Pb₃SnSe₄ (R3̄m), biaxial ε_∥ = -3%, (0001) plane by r2SCAN -> strain normal to the (0001) plane 3.054 %
Pt₂B (P6₃/mmc), biaxial ε_∥ = +1.5%, (0001) plane by r2SCAN -> strain normal to the (0001) plane -1.282 %
PtS2 (R-3m), -3.6% biaxial strain in the (0001) plane by rev-vdW-DF2 -> strain normal to the (0001) plane 6.086 %
ordered ZrS₁.₅Te₀.₅ (P3m1), biaxial ε_∥ = -0.5%, (0001) plane by r2SCAN+rVV10 -> strain normal to the (0001) plane 0.241 %
PbRuTeO₆ (P312), biaxial ε_∥ = -2%, (0001) plane by HSE06 -> strain normal to the (0001) plane 2.153 %
CuS (P6₃mc), biaxial ε_∥ = +1.2%, (0001) plane by r2SCAN -> strain normal to the (0001) plane -1.204 %
MoB₃ (R3̄m), biaxial ε_∥ = +0.8%, (0001) plane by r2SCAN -> strain normal to the (0001) plane -0.574 %
Ba₂SrMn₂O₈ (R3̄m), biaxial ε_∥ = -1.5%, (0001) plane by HSE06 -> strain normal to the (0001) plane 1.076 %